First-principles data

When the (100) surface of NiGa2 [Immm] (no spin) is calculated with r²SCAN, the E_vac − EF is 4.72 eV. We ran r²SCAN on AlTcTi2(221) [Cmcm] and found that its E_vac − EF is 4.48 eV. When the (11-20) surface of HfCo3B2 [P6/mmm] (no spin) is calculated with r²SCAN, the E_vac − EF is 4.19 eV. We ran r²SCAN on NiCo2W2TaB3(121) [Pnma] (no spin) and found that its E_vac − EF is 4.58 eV. We ran r²SCAN on CuSc(111) [Cmcm] and found that its E_vac − EF is 3.64 eV. When the (11-21) surface of ThNi5 [P6/mmm] is calculated with r²SCAN, the E_vac − EF is 4.01 eV. We ran r²SCAN on ThLaB4C2(001) [Pbam] and found that its E_vac − EF is 2.59 eV. When Hf5Si4(101) [P41212] is calculated with r²SCAN, the E_vac − EF is 4.47 eV.